* NaSbO3 in Cmcm: HSE06@PBE calculated E_gap 2.5 eV [measured: NaSbO3 (ilmenite, R-3): band gap 3.6 eV]